Simulation summary

NF3 on the bare TiN(100) surface, coverage 0.86 per nm², reacted: split into N (on N and Ti) and 3 × F (on Ti), 3 F-N bonds opened; vdW-DF2 (remark: the same calculation in r2SCAN+rVV10 missed its lab check; other products may be lower); reactive adsorption energy relative to the gas-phase molecule (negative = exothermic) -10.81 eV
Mo in Im-3m, free-standing 1.34 nm thick (110) film, 6 atomic layers; PBEsol + non-self-consistent spin-orbit coupling on rescaled r²SCAN geometries; N(E_F) 0.779 states/(eV atom)
amorphous phase of In-Ga-Zn-O with 1:3:6 cation stoichiometry, O atom (bonded to 2 Ga and 1 Zn; 2.94 Å from the defect) at an O vacancy holding two H (charge +2; as one H on metal and a hydroxyl; the missing O was bonded to 1 Ga and 3 Zn; nearest metals Ga at 1.8 Å, Zn at 2.1 Å, Zn at 2.3 Å, Zn at 2.8 Å and Zn at 3.3 Å); LAK on r²SCAN geometries (remark: such values missed their lab check; a learned potential made the glass; the structure isn't a minimum in HSE06); C_Q (e²qQ/h) of ¹⁷O -4.58 MHz
WC in P-6m2, magnesium diffusion by exchange with a vacancy, W sublattice, paired with V_W, rich limits at the elemental references or the onset of spontaneous vacancy formation, other compounds not considered; PBEsol on r²SCAN geometries (remark: the same calculation in r2SCAN missed its lab check; may not be converged with the cell's size; diffusion in real samples may be far faster); Q with thermal equilibrium vacancies (W-rich limit) 9.54 eV; Q with thermal equilibrium vacancies (C-rich limit) 9.05 eV